DFT results

crystal, symmetry, case, theory, remark, result
Ti4MoCo3, P4/mmm, -, EAM (force field), -, elastic stiffness c44 86.54 GPa; Poisson's ratio from the Hill-averaged bulk and shear moduli 0.343; polycrystalline longitudinal sound velocity 5.549 km s⁻¹; aggregate shear-wave velocity VS 2.716 km s⁻¹; Debye temperature from elastic constants 369.1 K
zircon (ZrSiO4), -, "cadmium substituting for zirconium (CdZr), 1 out of 6", DFT (PBEsol), "doubtful: the moment doesn't fit the electron count, so bands are partly filled on this k-mesh", net spin magnetisation per cell 1.178 Bohr magnetons; maximum local spin moment 0.085 Bohr magnetons
IrSnSe(110), P21/c, 8.6 Å thick film, r2SCAN meta-GGA, -, γ_surf 1.32 J/m^2
Ce2InGe2, P4/mbm, "neutral cerium-site vacancy (VCe), calculated in a cell of 30 atoms", DFT (PBEsol), -, density of states N(E) averaged over approximately EF ± 0.4 eV 3.150 states/eV per atom; spin polarization near the Fermi level 47.85 %; maximum local spin moment 0.569 Bohr magnetons
SrIrRh2Ga4, R-3m, "sodium substituting for strontium (NaSr), 1 out of 4", r2SCAN meta-GGA, -, substitution energy 1.39 eV
Ni4CuSe8(001), F-43m, 14.8 Å thick film, r2SCAN+rVV10, -, density of states N(E) averaged over approximately EF ± 0.2 eV 0.533 states/eV per atom
Cu3Au-type TiPt3, -, "scandium substituting for platinum (ScPt), doped with 8.33% scandium", DFT (PBEsol), doubtful, density of states N(E) averaged over approximately EF ± 0.4 eV 0.803 states/eV per atom
C49 titanium disilicide, -, -, r2SCAN+SOC, -, density of states N(E) averaged over approximately EF ± 0.4 eV 0.262 states/eV per atom